{"compound": "Cu2O(100) with 5.6 bridging OH per nm² (a model of copper's native oxide)", "system": "reaction [C2H3O2]* + MoCl5 → Cl* + [C2H3O2]MoCl4* at a full inhibitor layer of acetic acid (bound by AcOH + OH* → C2H3O2* + H2O; 5.6 per nm²), 1.43 nm² cell", "method": "r2SCAN+rVV10", "remark": "its electronic state is in doubt", "Bader charge of the reacting Cu atom at the transition state [e]": 0.68, "Bader charge of the reacting O atom at the transition state [e]": -1.26, "Bader charge of the reacting Mo atom at the transition state [e]": 1.95, "Bader charge of the reacting Cl atom at the transition state [e]": -0.61}
{"compound": "clean Cu(111)", "system": "reaction Zr(NMe2)4 → Zr(NMe2)3* + NMe2* (Zr(NMe2)4 = tetrakis(dimethylamido)zirconium) at a full inhibitor layer of butanethiol (bound by BuSH → C4H9S* + ½ H2; 6.1 per nm²), less one molecule per cell,, slab cell with a surface area of 1.48 nm²", "method": "r2SCAN+rVV10", "remark": "a surface atom is drawn up, over an unknown barrier; an unconfirmed saddle", "Bader charge of the reacting Cu atom at the transition state [e]": 0.54, "Bader charge of the reacting Zr atom at the transition state [e]": 2.22, "Bader charge of the reacting N atom at the transition state [e]": -1.15}